hybrid DFT (HSE06) run on monoclinic zirconia, Ir on the Zr site, charge -2, spin 1/2, about C1 symmetry, nucleus: Ir with 4 O at 1.93 to 2.07 Å and 1 Zr at 2.83 Å, part of the defect and with the most spin (remark: transition-metal guests' couplings missed their lab check; this charge is never the stable one; much of the isotropic part may be the PAW potential's error; the PAW potential made test molecules' isotropic parts too large; the orbital term is left out, and may be large; the isotropic part lacks core polarization; in a test radical the isotropic part was over 25% off the all-electron value) finished: principal ¹⁹³Ir hyperfine value (smallest in size) = -16.9 MHz, principal ¹⁹³Ir hyperfine value (middle in size) = -19.1 MHz, principal ¹⁹³Ir hyperfine value (largest in size) = -84.6 MHz